{"formula": "Hf_In near the a-HfO2/a-In3GaZn2O8 interface", "case": "at a depth of 4.6 Å in amorphous In3GaZn2O8 from interface 1, 6-fold coordinated by O", "xc": "HISS", "remark": "one site in one model; shallow levels aren't counted", "q for E_VBM ≤ E_F ≤ E_CBM in a-In3GaZn2O8 [e]": 1}